crystal, symmetry, system, functional, remark, result
Mo₃Al₈, "C2/m, no. 12", "pair made of a vacancy on the Al sublattice and interstitial O, Al vacancy at the 4i site, nearest neighbor Mo at 2.55 Å, β = 101°", RPBE, not checked against measurements, "ΔE_f relative to the most stable O site (Al-rich limit set by E_f = 0 for a native defect) 3.24 eV; ΔE_f relative to the most stable O site (Mo-rich limit set by E_f = 0 for a native defect) 0.84 eV; formation energy relative to the most stable O site, at the midpoint of the chemical potential range 1.61 eV"
NiSi, Pnma, off-center O on Si's site, r²SCAN, not checked against measurements, "ΔE_f relative to the most stable O site (Si-rich limit set by E_f = 0 for a native defect) 3.60 eV; formation energy relative to the most stable O site, at the midpoint of the chemical potential range 1.49 eV"
Al3Zr, Pm-3m, interstitial O next to a vacancy of Al, RPBE, not checked against measurements; probably only metastable against splitting into two defects, "ΔE_f relative to the most stable O site (Al-rich limit set by E_f = 0 for a native defect) 1.15 eV; ΔE_f relative to the most stable O site (Zr-rich limit set by E_f = 0 for a native defect) 0.38 eV; formation energy relative to the most stable O site, at the midpoint of the chemical potential range 0.57 eV"